Computed values

| Crystal | Space group | Theory | Average volume per atom [Å^3/atom] |
|---|---|---|---|
| Ba3PbSn2O9 | P-3m1 | HSE03 | 15 |